DFT results

With r²SCAN+U, we obtain for wurtzite CoO in P63mc a spin-spiral stabilization energy relative to the most stable collinear configuration of 0.7 meV per magnetic atom, a spin-spiral rotation angle per unit length of 422 ° per nm, a spin-spiral period of 9 angstrom and a deviation from collinearity of the nearest mutually rotated spins in the spin spiral of 68 deg.